Computed values

Hf3Ta2NbC6 (space group P-1), neutral C interstitial, 24-atom cell by r2SCAN+rVV10 -> density of states within about 0.4 eV of the Fermi level 0.230 states/eV per atom
tetragonal BaCo₆As₄ (space group I4/mmm), Ga_As defect (4-fold site), 1 of 16 replaced by PBEsol (remark: doubtful: it relaxed to a cell whose proportions differ from the given one's by over 8%) -> density of states within about 0.4 eV of the Fermi level 0.720 states/eV per atom
cubic MoN (space group Pm-3m), C_N defect, 1 of 12 replaced by MS-B86bl -> density of states within about 0.4 eV of the Fermi level 0.367 states/eV per atom
NiAs-type AlAs (space group P6₃/mmc) by LDA -> density of states within about 0.4 eV of the Fermi level 0.233 states/eV per atom
tetragonal Y₃Pd₂Ga (space group P4/mmm), La_Y defect (8-fold site), 1 of 12 replaced by HISS -> density of states within about 0.4 eV of the Fermi level 0.453 states/eV per atom
tetragonal Ag₃SiTe₄ (space group I-42m), Se_Te defect, 1 of 16 replaced by PBEsol -> density of states within about 0.4 eV of the Fermi level 0.467 states/eV per atom
tetragonal VCuAl (space group I4mm), neutral vanadium-on-Al antisite, simulation box of 27 atoms by r2SCAN -> density of states within about 0.4 eV of the Fermi level 0.597 states/eV per atom
Cu3Au-type Ni₃Sn, Ca_Ni defect, dopant: Ca, 16.7% by r2SCAN+SOC -> density of states within about 0.4 eV of the Fermi level 0.746 states/eV per atom
triclinic Ti₂Ta₂C₃ (space group P-1), Sc_Ta defect, 1 of 8 replaced by r2SCAN -> density of states within about 0.4 eV of the Fermi level 0.309 states/eV per atom
trigonal CaPtP (space group P-3m1) by PBEsol (remark: doubtful) -> density of states within about 0.4 eV of the Fermi level 0.510 states/eV per atom
NbIr3 (space group Pm-3m) by r2SCAN+rVV10 -> density of states within about 0.4 eV of the Fermi level 0.384 states/eV per atom
trigonal NbW₃Se₆Te₂ (space group P3m1), Nb_Te (q = 0) defect (site 1 of 2), simulation box of 36 atoms by rVV10 -> density of states within about 0.4 eV of the Fermi level 0.382 states/eV per atom
tetragonal YSc₂Zn (space group P4mm), V_Zn (q = 0) defect, simulation box of 32 atoms by HSE06 -> density of states within about 0.4 eV of the Fermi level 1.030 states/eV per atom
rhombohedral SrTa₃O₆ (space group R3m), V_Ta (q = 0) defect, simulation box of 50 atoms by r2SCAN -> density of states within about 0.4 eV of the Fermi level 0.330 states/eV per atom
monoclinic Ta₃RuSe₈ (space group Cm), Taᵢ (q = 0) defect, simulation box of 24 atoms by MS-B86bl -> density of states within about 0.4 eV of the Fermi level 0.401 states/eV per atom
orthorhombic PbO₂ (space group Pnma) by PBEsol (remark: doubtful: the average over energy may be far from the value at the Fermi level itself, and can even change the other way) -> density of states within about 0.4 eV of the Fermi level 0.572 states/eV per atom
Ca2PtGe2 (space group C2/m), neutral Ca vacancy (11-fold site), 30-atom cell by HSE06 -> density of states within about 0.4 eV of the Fermi level 0.370 states/eV per atom
tetragonal ordered Cs₀.₅Rb₀.₅CdSb (space group P4mm), In_Cd defect, 1 of 8 replaced by r2SCAN-L -> density of states within about 0.4 eV of the Fermi level 0.085 states/eV per atom
hexagonal PtPd₃ (space group P-6m2), Ga_Pt defect, 1 of 9 replaced by PBEsol -> density of states within about 0.4 eV of the Fermi level 1.557 states/eV per atom
tetragonal CaIr₂Sn₂ (space group P4/nmm) by vdW-DF3-opt1 -> density of states within about 0.4 eV of the Fermi level 0.479 states/eV per atom
Ti2TaSiGe5 (space group C2) by OFR2 -> density of states within about 0.4 eV of the Fermi level 0.340 states/eV per atom
MnFe9CoPt (space group P4mm), neutral Fe vacancy (site 1 of 6), 24-atom cell by PBEsol -> density of states within about 0.4 eV of the Fermi level 1.048 states/eV per atom, spin polarisation near the Fermi level 7.35 %, net spin moment of the cell 46.06 μB, largest spin moment on one atom 2.670 μB
tetragonal Sc₂Rh₅P₂ (space group P4/mmm), P_Rh (q = 0) defect (14-fold site), simulation box of 36 atoms by r2SCAN -> density of states within about 0.4 eV of the Fermi level 0.404 states/eV per atom
hexagonal Ca₅Mg (space group P-6m2), V_Ca (q = 0) defect (site 2 of 3), simulation box of 24 atoms by r2SCAN -> density of states within about 0.4 eV of the Fermi level 1.087 states/eV per atom